DFT results

Compound  Symmetry  Functional  Result
MnFePtNi  Pmmm  PET-OMat-S (machine-learned potential)  Hill shear modulus 71.04 GPa; Young's modulus E in the Hill approximation 175.4 GPa; Poisson's ratio (Voigt–Reuss–Hill average) 0.234; longitudinal wave speed cL in a polycrystal 4.183 km s⁻¹; polycrystalline transverse sound velocity 2.464 km s⁻¹; ΘD (elastic) 346.3 K
BaLaAu10  Pmmm  PET-MAD-S 1.6 (machine-learned potential)  Hill shear modulus 8.07 GPa; Young's modulus E in the Hill approximation 23.54 GPa
Na2Cd3Se4  P-43m  PET-OMat-S (machine-learned potential)  Hill shear modulus 11.31 GPa; Young's modulus E in the Hill approximation 30.38 GPa; elastic modulus C11 46.76 GPa; elastic modulus C12 25.19 GPa; elastic modulus C44 11.67 GPa
Hf2NbMoN4  P-6m2  PET-OMAD-S (machine-learned potential)  Hill shear modulus 131.2 GPa; Young's modulus E in the Hill approximation 339.6 GPa; elastic modulus C11 452.0 GPa; elastic modulus C12 179.6 GPa; elastic modulus C13 188.5 GPa; elastic modulus C33 457.0 GPa